DFT results

| crystal | symmetry | method | maximum magnitude of the atomic-sphere moment μ(Cu) [μ_B] |
|---|---|---|---|
| C₁₆H₂₆Cu₂N₄O₁₂ | P-1 | HSE06 | 0.76 |